{"formula": "Mg8SnSi3O16", "sg": "Pm", "xc": "r2SCAN", "average of the 4 shortest interatomic distances from the Sn site [Å]": 1.938}
{"formula": "Ba₂Pt₃CuSn₄", "sg": "P4̄m2, tetragonal", "xc": "LDA", "density of states within about 0.2 eV of the Fermi energy [states/eV per atom]": 0.518}
{"formula": "Ba₅Se₂I₆", "sg": "C2/m, monoclinic", "xc": "rev-vdW-DF2", "remark": "doubtful", "mh* (harmonic average over directions) [m_e]": 2.809}
{"formula": "sodium tetraselenophosphate", "sg": "Pmn2₁, orthorhombic", "xc": "PET-OMat-S (machine-learned potential)", "heat of formation [eV atom⁻¹]": -0.70}
{"formula": "TiZnIn₂", "sg": "P4/mmm, tetragonal", "xc": "SevenNet-l3i5 (machine-learned potential)", "heat of formation [eV atom⁻¹]": -0.10}
{"formula": "HfPd₂CoSi₄", "sg": "Pm, monoclinic", "xc": "r2SCAN", "ρ_calc [g/cm3]": 7.989, "average distance from each atom to its closest neighbor [Å]": 2.365, "lattice parameter along the a axis [Å]": 5.676, "b-axis lattice constant [Å]": 3.674, "c [Å]": 5.715, "conventional-cell β [deg]": 101.1}
{"formula": "Hf₂NbSi₂Ge", "sg": "Cmmm, orthorhombic", "case": "lattice parameters set to Hf₂VSi₂Ge values", "xc": "r2SCAN", "remark": "doubtful", "density of states within about 0.2 eV of the Fermi energy [states/eV per atom]": 0.421}
{"formula": "Tl₃AsTe₃", "sg": "R3m, rhombohedral", "xc": "PET-OMAD-S (machine-learned potential)", "heat of formation [eV atom⁻¹]": -0.14}
{"formula": "MoAl₂", "sg": "I4/mmm, tetragonal", "xc": "PET-OMat-S (machine-learned potential)", "remark": "without LO-TO splitting", "ω_max(Γ) [cm⁻¹]": 336}
{"formula": "UCuP₂", "sg": "I4/mmm, tetragonal", "case": "+4.5% isotropic strain within the (001) plane", "xc": "PET-OMat-S (machine-learned potential)", "volume [Å³ per atom]": 17.1}
{"formula": "YbCoIn₂", "sg": "Cmcm, orthorhombic", "xc": "HSE06", "calculated bandgap [eV]": 0.00}
{"formula": "Ba₃ZrTi₂O₉", "sg": "P3̄m1, trigonal", "xc": "AM05", "electron effective mass m* [m_e]": 0.57}